Computed values

PET-OMAD-S (machine-learned potential) predicts that a Nb_Zr center (next to 4 Hf, 4 Zn and 4 Zr) in HfZr₄Zn₃ (P4/mmm) (1 of 16 replaced) (remark: doubtful: it relaxed to a cell whose proportions differ from the given one's by over 8%) has an energy of substitution of 0.5 eV. SevenNet-l3i5 (machine-learned potential) gives a Ga_Au center in Nb₃Au (Pm3̄n) (1 of 8 replaced) an energy of substitution of -0.6 eV. PET-OMat-S (machine-learned potential) gives a Sn_Al center (next to 4 As) in InAl₃As₃Sb (Pm) (1 of 12 replaced) an energy of substitution of 1.0 eV. r²SCAN gives a Ge_Ni center in L12 Ni₃Sn (1 of 24 replaced) an energy of substitution of 0.8 eV. r²SCAN+D3(BJ) gives a Pd_Ta center (site 1 of 2) in 4Hb-TaS₂ (1 of 12 replaced) an energy of substitution of 3.2 eV. GGA-PBEsol gives Si substituting for Al (site 4 of 7) in Ru2Pt5AgAl7 (Cm) (1 in 21) an energy of substitution of -0.1 eV. MACE-MPA-0+D3(BJ) (machine-learned potential) gives Ga substituting for Zn in AgZn2AlS4 (I-42m) (1 in 8) an energy of substitution of 0.6 eV. r²SCAN predicts that a Mo_Ti center in TiMnCu₄In₂ (P4/mmm) (1 of 4 replaced) has an energy of substitution of 1.7 eV. mBEEF gives a Pb_Sn center in Nb₆IrSn (Pm3̄) (1 of 4 replaced) (remark: doubtful: it includes the strain energy of another functional's geometry) an energy of substitution of 1.1 eV. PBEsol+D3 predicts that an As_Ge center (6-fold site) in Al₆Ge₅ (R3̄c) (1 of 30 replaced) (remark: doubtful: it includes the strain energy of another functional's geometry) has an energy of substitution of 0.0 eV. MACE-MPA-0 (machine-learned potential) predicts that Zn substituting for Ga in CrCo2Ga (Fm-3m) (1 in 8) has an energy of substitution of 0.6 eV. r²SCAN-L gives Te substituting for Cu in infinite-layer SrCuO2 (P4/mmm) (1 in 8) (remark: doubtful: it includes the strain energy of another functional's geometry) an energy of substitution of 0.5 eV. r²SCAN predicts that a Pt_Fe center in jacobsite (MnFe₂O₄) (1 of 8 replaced) has an energy of substitution of 2.5 eV. GGA-PBEsol gives a Zn_Tl center (4-fold site) in tetragonal TlS (I4/mcm) (1 of 16 replaced) an energy of substitution of -0.6 eV. GGA-PBEsol gives Sb substituting for Ti in a sheet of HfZrTi2S8 (1 in 6) (remark: doubtful) an energy of substitution of 3.6 eV. LDA predicts that a Si_C center in Hf₂Ti₂CN₃ (P4/mmm) (1 of 4 replaced) (remark: doubtful: it includes the strain energy of another functional's geometry) has an energy of substitution of 3.6 eV. GGA-PBEsol gives a Sb_Cu center in T′-La₂CuO₄ (1 of 5 replaced) an energy of substitution of -0.7 eV. PET-OMat-S (machine-learned potential) gives a Cu_Au center in HfZr₂PtAu₂Al₃ (Amm2) (1 of 8 replaced) an energy of substitution of 0.8 eV. r²SCAN+D3(BJ)-ATM predicts that a Te_I center in Zr₂IBr₅ (Amm2) (1 of 4 replaced) has an energy of substitution of 0.6 eV. SevenNet-l3i5 (machine-learned potential) gives an As_S center in 1T-NbS₂ (P3̄m1) (1 of 18 replaced) (remark: doubtful: it includes the strain energy of another functional's geometry) an energy of substitution of 1.0 eV. WC predicts that I substituting for Te (site 5 of 7) in MgCd5HgTe7 (P1) (1 in 14) (remark: doubtful: it includes the strain energy of another functional's geometry) has an energy of substitution of 0.5 eV. GGA-PBEsol gives a Ta_Ti center in Gd₂Ti₂O₇ (Fd3̄m) (1 of 8 replaced) an energy of substitution of 1.1 eV. SG4 predicts that Te substituting for S in CdZnSSe (P-4m2) (1 in 8) has an energy of substitution of 0.8 eV. GGA-PBEsol gives a Pb_Sn center in Ga₅AlSn (P4/mmm) (1 of 4 replaced) an energy of substitution of 0.2 eV.